Computed values

rutile TiO2 [P42/mnm], Os on Ti's site, net spin 2 μB at charge 0 and 1 μB at charge -1 | DD-r2SCAN (remark: depends on the cell's size; such values missed their lab check) | relaxation energy (charge 0, from the geometry of charge -1): 0.64 eV | Huang Rhys factor (charge 0, from the geometry of charge -1): 18 | effective phonon energy (charge 0, along the 0/-1 configuration coordinate): 25 meV | relaxation energy (charge -1, from the geometry of charge 0): 0.56 eV | Huang Rhys factor (charge -1, from the geometry of charge 0): 16 | effective phonon energy (charge -1, along the 0/-1 configuration coordinate): 24 meV
wurtzite ZnO [P63mc], Ir on Zn's site, net spin 2 μB at charge +1 and 3 μB at charge 0 | hybrid DFT (HSE06) (remark: a lower electronic state was found; such values missed their lab check) | relaxation energy (charge +1, from the geometry of charge 0): 1.51 eV
m-zirconia, Ga_{Zr} defect, N↑ − N↓ equivalent to 2 μB at q = +1 and 1 μB at q = 0, higher-lying local minimum at q = +1 | HISS (remark: the same atoms are lower as another defect; from an extrapolated curve; such values missed their lab check) | relaxation energy (charge +1, from the geometry of charge 0): 1.31 eV | Huang Rhys factor (charge +1, from the geometry of charge 0): 34
rutile tin dioxide, C_{O} defect, total magnetization 0 μB (charge +4) and 1 μB (charge +3), defect in a metastable atomic configuration at charges +4 and +3 | HISS (remark: it has rearranged away from the named sites; one charge is never the lowest (negative U); the same atoms are lower as another defect; an unsure charge correction; from an extrapolated curve; such values missed their lab check) | relaxation energy (charge +3, from the geometry of charge +4): 1.40 eV | Huang Rhys factor (charge +3, from the geometry of charge +4): 38
HfZrO4 (HZO) [Pc], Ta_{Hf}-H_{i}, net magnetization 0 μB (q = +2), 1 μB (q = +1) | HISS (remark: one charge is never the lowest (negative U); the pair isn't bound at some charges; such values missed their lab check) | relaxation energy (charge +2, from the geometry of charge +1): 1.05 eV | Huang Rhys factor (charge +2, from the geometry of charge +1): 19 | effective phonon energy (charge +2, along the +2/+1 configuration coordinate): 50 meV | relaxation energy (charge +1, from the geometry of charge +2): 1.01 eV | Huang Rhys factor (charge +1, from the geometry of charge +2): 18 | effective phonon energy (charge +1, along the +2/+1 configuration coordinate): 48 meV
α-quartz silica [P3221], F_{O}-Hf_{Si}, N↑ − N↓ equivalent to 0 μB at q = +1 and 1 μB at q = 0, higher-lying local minimum at q = 0 | HISS (remark: it has rearranged away from the named sites; one charge is never the lowest (negative U); such values missed their lab check) | relaxation energy (charge +1, from the geometry of charge 0): 2.07 eV | relaxation energy (charge 0, from the geometry of charge +1): 1.76 eV
α-alumina [R-3c], Tc_{Al} defect, net magnetization 1 μB (q = +3), 2 μB (q = +2) | DD-r2SCAN (remark: such values missed their lab check) | relaxation energy (charge +3, from the geometry of charge +2): 1.16 eV | Huang Rhys factor (charge +3, from the geometry of charge +2): 15 | effective phonon energy (charge +3, along the +3/+2 configuration coordinate): 69 meV | relaxation energy (charge +2, from the geometry of charge +3): 1.22 eV | Huang Rhys factor (charge +2, from the geometry of charge +3): 15 | effective phonon energy (charge +2, along the +3/+2 configuration coordinate): 70 meV
Si (silicon), Au_{Si}-Sn_{Si}, net magnetization 2 μB (q = +1), 1 μB (q = 0) | HISS (remark: the spin is unsure; such values missed their lab check) | relaxation energy (charge +1, from the geometry of charge 0): 0.17 eV | Huang Rhys factor (charge +1, from the geometry of charge 0): 10 | effective phonon energy (charge +1, along the +1/0 configuration coordinate): 16 meV | relaxation energy (charge 0, from the geometry of charge +1): 0.16 eV | Huang Rhys factor (charge 0, from the geometry of charge +1): 9.8 | effective phonon energy (charge 0, along the +1/0 configuration coordinate): 16 meV
beta-silicon nitride [P63/m], C_{N}-V_{N}, on N bonded to 3 Si at 1.73 Å on average and N bonded to 3 Si at 1.74 Å on average, magnetization 1 μB per cell at charge -1 and 0 μB per cell at charge -2, not the lowest-energy form at charge -2 | HISS (remark: the pair isn't bound at some charges; such values missed their lab check) | relaxation energy (charge -1, from the geometry of charge -2): 1.24 eV | Huang Rhys factor (charge -1, from the geometry of charge -2): 29 | effective phonon energy (charge -1, along the -1/-2 configuration coordinate): 37 meV | relaxation energy (charge -2, from the geometry of charge -1): 1.20 eV | Huang Rhys factor (charge -2, from the geometry of charge -1): 25 | effective phonon energy (charge -2, along the -1/-2 configuration coordinate): 42 meV
bixbyite indium oxide, Mn_{In} defect, 6-fold O-coordinated In site, mean distance 2.18 Å, total magnetic moment 3 μB for q = +1 and 4 μB for q = 0, metastable configuration for q = 0 | hybrid DFT (HSE06) (remark: such values missed their lab check) | relaxation energy (charge +1, from the geometry of charge 0): 1.22 eV | Huang Rhys factor (charge +1, from the geometry of charge 0): 27 | effective phonon energy (charge +1, along the +1/0 configuration coordinate): 41 meV | relaxation energy (charge 0, from the geometry of charge +1): 1.34 eV | Huang Rhys factor (charge 0, from the geometry of charge +1): 36 | effective phonon energy (charge 0, along the +1/0 configuration coordinate): 34 meV
2H-tungsten diselenide, H_{i} defect, net magnetization 0 μB (q = +1), 1 μB (q = 0) | DD-r2SCAN (remark: from an extrapolated curve; such values missed their lab check) | relaxation energy (charge 0, from the geometry of charge +1): 0.20 eV | Huang Rhys factor (charge 0, from the geometry of charge +1): 17
hexagonal lanthanum oxide [P-3m1], vanadium replacing La, net magnetization 2 μB (q = 0), 3 μB (q = -1) | hybrid DFT (HSE06) (remark: from an extrapolated curve; such values missed their lab check) | relaxation energy (charge -1, from the geometry of charge 0): 1.51 eV
3C-silicon carbide [F-43m], Au_{Si} defect, net magnetization 2 μB (q = +1), 3 μB (q = 0) | hybrid DFT (HSE06) (remark: such values missed their lab check) | relaxation energy (charge +1, from the geometry of charge 0): 0.21 eV | Huang Rhys factor (charge +1, from the geometry of charge 0): 3.0 | effective phonon energy (charge +1, along the +1/0 configuration coordinate): 57 meV | relaxation energy (charge 0, from the geometry of charge +1): 0.23 eV | Huang Rhys factor (charge 0, from the geometry of charge +1): 3.1 | effective phonon energy (charge 0, along the +1/0 configuration coordinate): 61 meV
cubic C (carbon) [Fd-3m], Si_{C}-H_{i}, N↑ − N↓ equivalent to 1 μB at q = 0 and 0 μB at q = -1, higher-lying local minimum at q = -1 | DD-r2SCAN (remark: the pair isn't bound at some charges; such values missed their lab check) | relaxation energy (charge 0, from the geometry of charge -1): 0.16 eV | Huang Rhys factor (charge 0, from the geometry of charge -1): 1.5 | effective phonon energy (charge 0, along the 0/-1 configuration coordinate): 103 meV | relaxation energy (charge -1, from the geometry of charge 0): 0.16 eV | Huang Rhys factor (charge -1, from the geometry of charge 0): 1.6 | effective phonon energy (charge -1, along the 0/-1 configuration coordinate): 103 meV
wurtzite AlN [P63mc], P on N's site, net spin 0 μB at charge +2 and 1 μB at charge +1, in a metastable form at charge +2 | DFT (r2SCAN) (remark: one charge would lose its carrier to a band; such values missed their lab check) | relaxation energy (charge +1, from the geometry of charge +2): 3.18 eV
C-type yttrium oxide, Cl_{O} defect, net magnetization 1 μB (q = 0), 2 μB (q = -1) | HISS (remark: such values missed their lab check) | relaxation energy (charge 0, from the geometry of charge -1): 1.41 eV | Huang Rhys factor (charge 0, from the geometry of charge -1): 36 | effective phonon energy (charge 0, along the 0/-1 configuration coordinate): 34 meV | effective phonon energy (charge -1, along the 0/-1 configuration coordinate): 35 meV
monoclinic InGaZnO4 (IGZO) [P2/m], F_{O}-Li_{Zn}, cation-ordered structure, O site coordinated by 3 In + 1 Zn (mean distance 2.12 Å), total magnetic moment 2 μB for q = +2 and 1 μB for q = +1 | HISS (remark: from an extrapolated curve; such values missed their lab check) | relaxation energy (charge +2, from the geometry of charge +1): 1.19 eV | Huang Rhys factor (charge +2, from the geometry of charge +1): 34
beta-gallium oxide, Br_{O} defect, 3-fold Ga-coordinated O site, mean distance 1.91 Å, total magnetic moment 0 μB for q = +3 and 1 μB for q = +2 | HISS (remark: one charge is never the lowest (negative U); such values missed their lab check) | relaxation energy (charge +2, from the geometry of charge +3): 3.02 eV
rutile GeO2 [P42/mnm], N on O's site, net spin 0 μB at charge +5 and 1 μB at charge +4, in a metastable form at charge +4 | DD-r2SCAN (remark: it has rearranged away from the named sites; the same atoms are lower as another defect; an unsure charge correction; such values missed their lab check) | relaxation energy (charge +5, from the geometry of charge +4): 1.60 eV | Huang Rhys factor (charge +5, from the geometry of charge +4): 37 | effective phonon energy (charge +5, along the +5/+4 configuration coordinate): 38 meV | effective phonon energy (charge +4, along the +5/+4 configuration coordinate): 42 meV | emission width at 0 K (hole capture at charge +4): 0.66 eV
zinc-blende CdTe [F-43m], Os on Cd's site, net spin 0 μB at charge +2 and 1 μB at charge +1 | HISS (remark: such values missed their lab check) | relaxation energy (charge +2, from the geometry of charge +1): 0.32 eV | Huang Rhys factor (charge +2, from the geometry of charge +1): 34 | effective phonon energy (charge +2, along the +2/+1 configuration coordinate): 9 meV | relaxation energy (charge +1, from the geometry of charge +2): 0.33 eV | Huang Rhys factor (charge +1, from the geometry of charge +2): 33 | effective phonon energy (charge +1, along the +2/+1 configuration coordinate): 9 meV
GaAs (gallium arsenide), Te_{As}-V_{As}, net magnetization 1 μB (q = +1), 0 μB (q = 0) | hybrid DFT (HSE06) (remark: one charge is never the lowest (negative U); from an extrapolated curve; such values missed their lab check) | relaxation energy (charge +1, from the geometry of charge 0): 0.42 eV
GaP (gallium phosphide), Ga_{P} defect, net magnetization 2 μB (q = 0), 1 μB (q = -1) | HISS (remark: the spin is unsure; such values missed their lab check) | relaxation energy (charge 0, from the geometry of charge -1): 0.29 eV | Huang Rhys factor (charge 0, from the geometry of charge -1): 14 | effective phonon energy (charge 0, along the 0/-1 configuration coordinate): 20 meV | relaxation energy (charge -1, from the geometry of charge 0): 0.34 eV | Huang Rhys factor (charge -1, from the geometry of charge 0): 14 | effective phonon energy (charge -1, along the 0/-1 configuration coordinate): 24 meV